First-principles data

According to r2SCAN+rVV10, KPrO$_{2}$ in R$\bar{3}$m has a D$_{calc}$ of 4.92 g/cm³ and an energy relative to competing phases of -123 meV atom⁻¹.